4H-SiC (P63mc), Hg on Si's site, 4H polytype, charge +1, spin 3/2, on the hexagonal site of Si, about C3v symmetry, nucleus: C with 3 Si at 1.86 Å and 1 Hg at 2.19 Å, with the most spin, mean of 4 alike by r2SCAN on HSE06 geometries (remark: in a test radical the isotropic part was over 25% off the all-electron value) → ¹³C Fermi contact term a 20.4 MHz, dipolar ¹³C hyperfine coupling constant T (A∥ = a_iso + 2T) 12.3 MHz